Calculated properties

| compound | symmetry | theory | result |
|---|---|---|---|
| YRuIn5 | P4/mmm | rSCAN | near-Fermi-level density of states (DOS, window half-width ≈ 0.2 eV) 0.383 states/eV per atom |
| NbAu2 | Immm | PBEsol | near-Fermi-level density of states (DOS, window half-width ≈ 0.2 eV) 0.524 states/eV per atom; ⟨v_F⟩ 4.198 10⁵ m/s |